Computed values

ordered ZnS0.25Se0.5Te0.25 [No. 25] by PBEsol (remark: doubtful) => long-wavelength refractive index (mean over directions) 2.777
sodium hydroselenide [No. 12] by N12 => long-wavelength refractive index (mean over directions) 1.750